Within r²SCAN, Mn solute in the Σ19 (331)/[1-10] symmetrical tilt grain boundary of fcc Cu (substitutional for Cu in the GB plane, 1.11 nm² per solute) (remark: this method missed its lab check) is found to have a segregation energy relative to a substitutional site in bulk Cu (negative = favorable segregation) of -0.13 eV.